Calculated properties

Ir (space group Fm-3m), S trapped at a vacancy, vacancies in equilibrium, under 1 bar each of H2S and H2, if no compound forms; PBEsol on rescaled r²SCAN geometries (remark: not checked against measurements); base-10 logarithm of the solid solubility of sulfur at 100 °C in atoms per matrix atom: -33.3; base-10 logarithm of the solid solubility of sulfur at 400 °C in atoms per matrix atom: -19.1; base-10 logarithm of the solid solubility of sulfur at 800 °C in atoms per matrix atom: -12.4
N-terminated rock-salt TaN(111) / Al-terminated θ-CuAl2(110) junction, listed bottom to top, common cell with 7:3 surface unit cells, peak strain 1.6%, successive crystals' close-packed directions rotated 17°; r²SCAN (remark: this method missed its lab check; an idealized interface); work of adhesion (WoA) at the bottom TaN/top CuAl2 interface: 0.85 J m⁻²
gas-phase DEA channel CH2FCN + e⁻ → CH2F + CN⁻, parent molecule: fluoroacetonitrile; r²SCAN-D4//ωB97X-D3(BJ) (remark: not checked against measurements); 0 K thermochemical threshold energy: 0.98 eV
HF adsorbed on the clean W(110) surface, non-dissociative adsorption, θ = 0.88 nm⁻²; r²SCAN+rVV10 (remark: at best metastable, as a reacted form is lower in r2SCAN+rVV10); sum of the net atomic Bader charges over the adsorbate: -0.09 e; ΔΦ: -0.08 eV
bare TiC(100) surface, MoO2Cl2 adsorbed, 1.21 nm² periodic slab model; r²SCAN+rVV10; adsorption-induced change in cell dipole moment, positive with the positive end outward: -0.49 e Å; adsorbate-induced work function shift: 0.75 eV; ZPE correction to E_ads: 0.06 eV; adsorption entropy ΔS_ads at 250 °C and 1 bar, harmonic approximation: -219 J/(mol K)
gas-phase reaction CH3CH2CH3 → C2H5 + CH3; a collision-limit estimate on CCSD(T)//PBE0-D3(BJ) with Lindemann falloff (remark: not checked against measurements); log10(k_max / s⁻¹) at 300 °C in 100 Pa N2, with k_max an upper bound on the rate constant: -14.1
wurtzite GaN with O on 6.25% of the anion sites and compensating vacancies on 2.08% of the cation sites, stress-free, Ga47N45O3 cell, single domain; r²SCAN (remark: not checked against measurements); e33: 0.70 C/m²; e31: -0.44 C/m²; e15: -0.30 C/m²; piezoelectric stress constant e31,f of a clamped thin film: -0.61 C/m²
acetylacetonate release SiH3OC(CH3)(CHC(CH3)(O))* → acac* + SiH3* on mixed Co/Si-terminated CoSi(100), acac: acetylacetonate; optB88-vdW//rev-vdW-DF2 (remark: the same calculation in rev-vdW-DF2 missed its lab check; it probably has a faster way to split); saddle-point energy with respect to the gaseous reactant: -1.69 eV
aqueous cleavage of the Si-F bond of Si(OSiH3)2(OH)-F (a cluster model of fluorinated SiO2) by acid hydrolysis with H3O⁺, 3 extra explicit H2O, [etchant] = 1 M, associative pathway; ωB97M-V/C-PCM//B3LYP-D4 (remark: this method missed its lab check; probably too high, as the hydronium must stay beside the bond); Δ‡G at 25 °C (greatest increase from the reactants or any preceding local minimum): 95.3 kJ mol⁻¹; lg(k/s⁻¹) per bond from Eyring theory at 25 °C and c(etchant) = 1 mol/L: -3.9
Ti7O13 (space group P-1); rev-vdW-DF2 (remark: has imaginary modes; open d shells are described poorly without a U); maximum phonon frequency without LO-TO splitting: 666 cm-1; zero-point vibrational energy (ZPVE): 0.065 eV/atom; molar vibrational entropy at 298 K (per mole of formula units): 357.9 J/(mol K)
Au_Mo in free-standing monolayer 2H-MoS2; r²SCAN+rVV10 (remark: not checked against measurements); defect formation energy at q = 0 with bulk fcc Au and bcc Mo reservoirs: 7.09 eV
hydrolytic Si–O bond scission by H3O⁺ in aqueous acid for silicon oxynitride modeled as the Si(NH2)2(OH)-OSiH3 cluster, 3 extra explicit H2O, [etchant] = 1 M, associative pathway; ωB97M-V/SMD//B3LYP-D4 (remark: this method missed its lab check; in ωB97M-V/SMD it lies below a neighboring minimum, so is no barrier from that side); Gibbs energy ΔG of transition state 2 (transfer of hydrogen) relative to the infinitely separated reactants at 25 °C: -7.1 kJ mol⁻¹
zinc-blende Si0.5Ge0.5 (space group F-43m), V_Ge defect, an ordered alloy, charge -2, spin 1, about D2d symmetry, nucleus: Si with 3 Ge at 2.43 to 2.50 Å, with the most spin, mean of 4 alike; DD-PBE0 on HSE06 geometries (remark: a lower, rearranged state exists; the state is in doubt; the isotropic part lacks core polarization); isotropic HFCC of ²⁹Si: -205 MHz; ²⁹Si anisotropic hyperfine parameter b (with A∥ = a + 2b): -8.04 MHz
gas-phase dissociation Mo(cod)(CO)3 → Mo(cod)(CO)2 + CO, cod: 1,5-cyclooctadiene; r²SCAN-D4//ωB97X-D3(BJ) (remark: not checked against measurements); energy required to break the bond at T = 0 K: 2.23 eV
hydroxylated α-Al2O3(0001) (5.1 terminal OH/nm², 5.1 bridging OH/nm²), band of the Al-O stretch of OH bonded to Al (mixed with the motion of the slab's own bonds; 7 modes per cell), slab model with a cell area of 1.4 nm²; PBEsol (remark: such values missed their lab check in r2SCAN+rVV10); harmonic band position averaged over modes with intensities as weights: 851 cm-1
α-germanium, Y_Ge defect, overall spin moment 0 μB when the defect charge is +1, 1 μB when it is 0; HISS (remark: it has rearranged away from the named sites; one charge is never the lowest (negative U); this method missed its lab check); (+/0) thermodynamic transition level above the valence band edge: 0.13 eV; (+/0) thermodynamic transition level below the conduction band edge: 0.93 eV